Simulation summary

reaction Zn(N(CH3)2)(C2H5)* → Zn(C2H5)* + N(CH3)2* on W(110) by r²SCAN+rVV10//rev-vdW-DF2 (remark: this method puts whole depositions too far uphill) => reaction energy (each species adsorbed separately) -0.48 eV
RhCl3* + Al* → RhCl2* + AlCl* step on the (111) surface of Rh by harmonic transition-state theory on RPBE//rev-vdW-DF2 (remark: a lower minimum than the products' lies just after the saddle; no saddle, as the path falls straight to the products) => log10 of the backward rate constant in s⁻¹ (300 °C, per site at unit coverages) 1.7
B<sub>2</sub>H<sub>6</sub> on fluorinated α-Al<sub>2</sub>O<sub>3</sub>(0001) with 15.3 bridging F/nm², non-dissociative adsorption, θ = 0.73 nm⁻² by r²SCAN+rVV10 => deformation energy of the surface 0.00 eV, deformation energy of the adsorbate 0.00 eV, interaction energy of the deformed adsorbate and surface -0.21 eV, nonlocal dispersion term of the adsorption energy -0.15 eV
gas-phase dissociation In(SiMe3)Cl2⁺ → InCl2⁺ + SiMe3 by ωB97M-V//ωB97X-D3(BJ) (remark: not checked against measurements) => dissociation energy at 0 K 2.33 eV